Computed values

Crystal & Space group & Theory & Result \\
\hline
Zr5Al11 & P4mm & r²SCAN & single-crystal elastic constant C11 204 GPa; single-crystal elastic constant C12 66.6 GPa; single-crystal elastic constant C13 56.4 GPa; single-crystal elastic constant C33 211 GPa; single-crystal elastic constant C44 91.4 GPa; single-crystal elastic constant C66 89.5 GPa \\
Hf$_3$NbIn$_2$ & Cmmm & r²SCAN & single-crystal elastic constant C11 176 GPa; single-crystal elastic constant C12 69.3 GPa; single-crystal elastic constant C13 110 GPa; single-crystal elastic constant C22 195 GPa; single-crystal elastic constant C23 89.7 GPa; single-crystal elastic constant C33 157 GPa \\
Ce$_2$Mo$_2$C$_3$ & C2/m & r²SCAN & single-crystal elastic constant C11 285 GPa; single-crystal elastic constant C12 117 GPa; single-crystal elastic constant C13 122 GPa; single-crystal elastic constant C22 225 GPa; single-crystal elastic constant C23 55.1 GPa; single-crystal elastic constant C33 252 GPa \\
Sc$_3$Hf$_4$N$_8$ & C2/m & r²SCAN & single-crystal elastic constant C46 -1.4 GPa \\
Fe$_2$GaO$_4$ & C2/c & r²SCAN+U & single-crystal elastic constant C11 288 GPa; single-crystal elastic constant C12 154 GPa; single-crystal elastic constant C13 158 GPa; single-crystal elastic constant C22 281 GPa; single-crystal elastic constant C23 151 GPa; single-crystal elastic constant C33 276 GPa \\
CrTi$_2$S$_4$ & C2/m & r²SCAN & single-crystal elastic constant C46 -8.5 GPa \\
Rb$_2$Mg$_2$S$_3$ & C2/m & r²SCAN+rVV10 & single-crystal elastic constant C46 -0.8 GPa \\
SrPd$_2$In & Pmmn & r²SCAN & single-crystal elastic constant C44 11.0 GPa; single-crystal elastic constant C55 17.6 GPa; single-crystal elastic constant C66 32.1 GPa \\